Calculated properties

C8H18Cl4N2O4Pt in P21/c, no. 14 was studied in r2SCAN+rVV10, where its atomisation energy per atom including spin-orbit effects equals 4.19 eV per atom. C2H10N2S4W in P212121 was studied in r2SCAN+rVV10, where its atomisation energy per atom including spin-orbit effects equals 3.96 eV per atom. RbNaTa2O6 in P4/mmm was studied in DFT (r2SCAN), where its atomisation energy per atom including spin-orbit effects equals 6.24 eV per atom. Mg2AlTaN4 in Pmn21, no. 31 was studied in DFT (r2SCAN), where its atomisation energy per atom including spin-orbit effects equals 5.56 eV per atom. Within DFT (r2SCAN), MgPt3O6 in Cmmm, no. 65 is found to have an atomisation energy per atom including spin-orbit effects of 4.57 eV per atom. KNaOsF6 in P312 was studied in DFT (r2SCAN), where its atomisation energy per atom including spin-orbit effects equals 4.14 eV per atom. Within DFT (r2SCAN), Li6Hf2ZrN6 in P-31m is found to have an atomisation energy per atom including spin-orbit effects of 5.06 eV per atom. Within DFT (r2SCAN), potassium hexacyanoplatinate(IV) (K2Pt(CN)6) in P-31m, no. 162 is found to have an atomisation energy per atom including spin-orbit effects of 5.43 eV per atom. Within r2SCAN+rVV10, Mn2IrS6 in P-1, no. 2 is found to have an atomisation energy per atom including spin-orbit effects of 4.21 eV per atom. LuCuW2O8 in P2/c, no. 13 was studied in DFT (r2SCAN), where its atomisation energy per atom including spin-orbit effects equals 6.27 eV per atom. Ta2Si2O8(SO4) in Cc was studied in DFT (r2SCAN), where its atomisation energy per atom including spin-orbit effects equals 6.26 eV per atom. Within DFT (r2SCAN), TiTa(PO4)3 in R3c, no. 161 is found to have an atomisation energy per atom including spin-orbit effects of 6.07 eV per atom. NaTa(BO3)2 in R-3, no. 148 was studied in DFT (r2SCAN), where its atomisation energy per atom including spin-orbit effects equals 6.54 eV per atom. Within DFT (r2SCAN), NaCa3OsO6 in R-3c, no. 167 is found to have an atomisation energy per atom including spin-orbit effects of 5.39 eV per atom. Within DFT (r2SCAN), K3LuIr2O9 in P63/mmc, no. 194 is found to have an atomisation energy per atom including spin-orbit effects of 4.72 eV per atom. Ca4Ta2O9 in Pbcn, no. 60 was studied in DFT (r2SCAN), where its atomisation energy per atom including spin-orbit effects equals 6.55 eV per atom. B20 osmium monosilicide was studied in DFT (r2SCAN), where its atomisation energy per atom including spin-orbit effects equals 6.56 eV per atom. Within DFT (r2SCAN), Na5LuW4O16 in I41/a is found to have an atomisation energy per atom including spin-orbit effects of 5.79 eV per atom. Within DFT (r2SCAN), IrPS in P21/c is found to have an atomisation energy per atom including spin-orbit effects of 5.07 eV per atom. Within DFT (r2SCAN), K2Ir(NH3)Cl5 in Pnma is found to have an atomisation energy per atom including spin-orbit effects of 3.39 eV per atom. Within DFT (r2SCAN), K3TaO4 in I-42m, no. 121 is found to have an atomisation energy per atom including spin-orbit effects of 5.09 eV per atom. Within DFT (r2SCAN), K2CrHf2S6 in C2/m is found to have an atomisation energy per atom including spin-orbit effects of 4.79 eV per atom. Within DFT (r2SCAN), ZrTa4S8 in P63/mmc is found to have an atomisation energy per atom including spin-orbit effects of 5.95 eV per atom. Within r2SCAN+rVV10, IrSF in R3m, no. 160 is found to have an atomisation energy per atom including spin-orbit effects of 4.56 eV per atom. Within r2SCAN+rVV10, tantalum oxide dichloride (TaOCl2) in C2/m, no. 12 is found to have an atomisation energy per atom including spin-orbit effects of 5.48 eV per atom. Within r2SCAN+rVV10, C3H13Cl2N3OPt in P-1 is found to have an atomisation energy per atom including spin-orbit effects of 3.87 eV per atom. Within DFT (r2SCAN), Ti2CrMnIr2Al2 in P-4m2, no. 115 is found to have an atomisation energy per atom including spin-orbit effects of 5.24 eV per atom. Within DFT (r2SCAN), PtRuO4 in P21/c, no. 14 is found to have an atomisation energy per atom including spin-orbit effects of 4.71 eV per atom. copper(II) tantalate (CuTa2O6) in Immm, no. 71 was studied in DFT (r2SCAN), where its atomisation energy per atom including spin-orbit effects equals 6.55 eV per atom. Within DFT (r2SCAN), iridium(III) sulfide (Ir2S3) in R-3c, no. 167 is found to have an atomisation energy per atom including spin-orbit effects of 4.82 eV per atom. Experimentally, Ir2S3 (Pbcn) has a cohesive energy of 5.06 eV per atom. Within DFT (r2SCAN), Al2WO6 in P42/mnm, no. 136 is found to have an atomisation energy per atom including spin-orbit effects of 6.38 eV per atom. Na2ZnPt2O6 in C2/m, no. 12 was studied in DFT (r2SCAN), where its atomisation energy per atom including spin-orbit effects equals 4.06 eV per atom.